Simulation summary

O(2×2)/Ru(0001) surface with hcp-site O at 1/4 ML coverage, surface Ru atom (bonded to O and 9 Ru, and to C of the adsorbate; 1.1 Å below the adsorbate-free surface's top heavy atom; one of 2 alike) beside reacted AlHMe2 (split into CH4Al (on O and Ru) and CH3 (on Ru)), at a coverage of 0.99/nm²; r2SCAN on r2SCAN+rVV10 geometries (remark: other products may be lower); Bader charge on Ru in the ground state 0.33 e; Bader charge on core-ionised Ru, counting the hole's positive charge 0.01 e